DFT results

With r²SCAN, we obtain for YFe2Co3 in P6/mmm a magnetic moment of 1.60 μB per atom.
With r²SCAN, we obtain for BaAg₂Hg₂S₄ in P4/nbm a magnetic moment of 0.00 μB per atom.
With GGA-PBE, we obtain for ordered GdMg₀.₅Zn₀.₅ in Fm3̄m a magnetic moment of 3.75 μB per atom.
With r2SCAN+rVV10, we obtain for Mg₈O₇(OH)₂ in R3̄m a magnetic moment of 0.00 μB per atom.
Calculations on Ca2ZnWO6 in P21/c with r²SCAN yield a magnetic moment of 0.00 μB per atom.
Calculations on Gd2CS in R-3m with GGA-PBE yield a magnetic moment of 0.00 μB per atom.
Calculations on ferroelectric LiNbO3 in R3c with r2SCANh yield a magnetic moment of 0.00 μB per atom.
Calculations on FeCrO₄ in P2/c with r2SCAN+U yield a magnetic moment of 0.00 μB per atom.
Calculations on Cs₂Ta₄O₁₁ in P3m1 with GGA-PBEsol yield a magnetic moment of 0.00 μB per atom.
With r2SCAN+rVV10, we obtain for SbO2F in Pnnm a magnetic moment of 0.00 μB per atom.
With r²SCAN, we obtain for LiCu₃Si in R3m a magnetic moment of 0.00 μB per atom.
With GGA-PBEsol, we obtain for NaZnPO₄ in P2₁/c a magnetic moment of 0.00 μB per atom.
Calculations on Li3LuBi2 in P-3m1 with r²SCAN yield a magnetic moment of 0.00 μB per atom.
With r2SCAN+rVV10, we obtain for CsAgB2Se4 in Ima2 a magnetic moment of 0.00 μB per atom.
Calculations on SrGa3Si3 in Pm-3n with r²SCAN yield a magnetic moment of 0.00 μB per atom.
With GGA-PBE, we obtain for TiNiZn in P6₃/mmc a magnetic moment of 0.00 μB per atom.